DFT (PBEsol) predicts that ZnAl2SiN4 (space group I-42m) (on the lattice of ZnAl2GeN4) has a lowest optical-branch frequency at the BZ center (negative for an imaginary mode) of 201.3 cm-1, a mean high-frequency relative permittivity of 5.083, a directionally averaged long-wavelength refractive index of 2.255 and a Δn (ne − no) of -0.028.

DFT-LDA gives TiAgF6 (space group P-1) (+1.5% (001) biaxial strain, out-of-plane dimension fixed) a magnetic moment per atom of 0.12 μB/atom.

r2SCAN meta-GGA gives Mg3HgTe4 (space group P-43m) (under 4 GPa) a lowest optical-branch frequency at the BZ center (negative for an imaginary mode) of 18.38 cm-1.

DFT (PBEsol) gives ScMnPb (space group P63/mmc) a C13 of 32.28 GPa, a C33 of 132.7 GPa, a C44 of 46.22 GPa, a Γ-point frequency of the computational cell's topmost phonon branch of 224.3 cm-1, a max. atomic spin moment ms of 3.158 μ_B and a formation energy referenced to the P63/mmc phases of Sc2Pb and Mn2Pb of -138.2 meV/atom.

r²SCAN+rVV10 predicts that BaIr2Sn2 (space group I4/mmm) has a DOS near EF (about ±0.2 eV) of 0.295 states/eV per atom.

DFT (PBEsol) gives CsKCa2Sb2 (space group P4mm) a static dielectric constant ε0 of 13.0.

DFT (PBEsol) gives Ni2In (space group Fd-3m) a lowest optical-branch frequency at the BZ center (negative for an imaginary mode) of 78.00 cm-1 and a dimensionless electron–phonon coupling λel-ph of 0.448.

PET-OMat-S (machine-learned potential) predicts that Ag2HgSnS2Se2 (space group Fmm2) has a V/N of 27.2 Å³ per atom.